reconstructed bare monoclinic HfO₂(001), then sulfur-substituted (S for O, 11.4 per 100 Å²), recoil ejection of Hf from the surface, kick along the outward normal to the Hf atom, which has 2 Hf-O and 5 Hf-S bonds to the surface and lies 1.36 Å below the highest atom, 1.06 nm² cell at 0 K, one trajectory after a recoil of 21.3 eV
functional: r2SCAN molecular dynamics
polar ejection angle θ of HfS₂ at the moment of escape: 50 degrees
E_trans,∥(HfS₂) on clearing the surface: 0.77 eV
kinetic part of the HfS₂ rovibrational energy at escape: 4.19 eV
E_kin of the slab at the instant the ejected HfS₂ clears the surface: 2.97 eV
Δr_max of the slab atoms as the ejected HfS₂ comes clear: 1.51 angstrom